Q: What does PW91 give for TiNbRu2 (P4/mmm)?
A: The calculated energy band gap is 0.00 eV.

Q: What does MACE-MPA-0 (machine-learned potential) give for a V_Ge[0] center (site 3 of 7) in SnGe7 (#156) (32-atom cell, Sn-rich growth conditions)?
A: The formation enthalpy is 2.18 eV.